Simulation summary

Compound	Space group	Case	Functional	Remark	Result
Sn<sub>2</sub>Cu<sub>2</sub>Ca	I4/mmm	-	HSEsol+SOC	-	DOS within ~0.2 eV of E<sub>F</sub> 0.281 states/eV per atom
AuRhTa	I4mm	-	DFT (LDA)	-	DOS within ~0.2 eV of E<sub>F</sub> 0.586 states/eV per atom; average Fermi velocity 3.630 10⁵ m/s
BiSnTl	R3m	-	OFR2	-	DOS within ~0.2 eV of E<sub>F</sub> 0.353 states/eV per atom; average Fermi velocity 6.446 10⁵ m/s
Ga<sub>2</sub>Cu<sub>6</sub>Ca	P4/mmm	on the lattice of CaCu6Si2	rMS-RPBEl	-	DOS within ~0.2 eV of E<sub>F</sub> 0.344 states/eV per atom
PtSi<sub>2</sub>	C2/m	-	LAK	-	DOS within ~0.2 eV of E<sub>F</sub> 0.180 states/eV per atom
CdGa3	Cmmm	+1% uniaxial strain along [010]	BEEF-vdW	-	DOS within ~0.2 eV of E<sub>F</sub> 0.405 states/eV per atom; longitudinal stress in uniaxial tension (+) or compression (−) 0.428 GPa
SnNiRhCeSb	P4/nmm	-	PBEsol+SOC	doubtful: the average over energy may be far from the value at the Fermi level itself, and can even change the other way	DOS within ~0.2 eV of E<sub>F</sub> 2.254 states/eV per atom
BiNi<sub>6</sub>Cr	P4/mmm	-	MVS	-	DOS within ~0.2 eV of E<sub>F</sub> 1.244 states/eV per atom; spin polarization around the Fermi energy 34.97 %; maximum site-projected spin moment 2.884 μB